Calculated properties

Q: What does ωB97M-V//ωB97X-D3(BJ) give for gaseous CuCp(N2) (name: (cyclopentadienyl)(dinitrogen)copper) (remark: not checked against measurements; a structure keeps a stray imaginary mode)?
A: The IE_ad is 7.52 eV.